DFT results

According to MS1, TaZr3CN3 (Pmm2) (on the lattice of HfZr3CN3) (remark: doubtful: the k-mesh, or the interpolation on it, may be too coarse) has a density of states within about 0.2 eV of the Fermi level of 0.328 states/eV per atom.
At the DFT-LDA level, Zr2Cu2GeSiAs2 (P-4m2) shows a density of states within about 0.2 eV of the Fermi level of 0.177 states/eV per atom.
According to HSE, Sc3NiIn2 (P4/mmm) has a density of states within about 0.2 eV of the Fermi level of 0.439 states/eV per atom, a spin polarisation near the Fermi level of 20.38 % and a largest spin moment on one atom of 0.463 μB.
According to HSE, VNi5 (C2/m) (under uniaxial strain of +1% in the [001] direction) has a density of states within about 0.2 eV of the Fermi level of 0.515 states/eV per atom, an energy relative to the unstrained cell of 0.605 meV/atom and a uniaxial stress, positive in tension of 1.905 GPa.
At the optPBE-vdW level, CuSc4C2S (P-6m2) shows a density of states within about 0.2 eV of the Fermi level of 0.491 states/eV per atom.
At the GGA-PBEsol level, NiRhF6 (R-3) (same cell size and shape as ZnRhF6) shows a density of states within about 0.2 eV of the Fermi level of 0.723 states/eV per atom, a spin polarisation near the Fermi level of -73.20 % and a largest spin moment on one atom of 1.739 μB.
At the vdW-DF3-opt2 level, Ta4Au (I4/m) shows a density of states within about 0.2 eV of the Fermi level of 0.847 states/eV per atom.
According to HSE, NbNi4Al5 (P4/mmm) has a density of states within about 0.2 eV of the Fermi level of 0.264 states/eV per atom, a shear modulus (Hill average) of 80.59 GPa, a Young's modulus (Hill average) of 208.6 GPa, an elastic constant C11 of 242.7 GPa, an elastic constant C12 of 126.8 GPa and an elastic constant C13 of 140.7 GPa.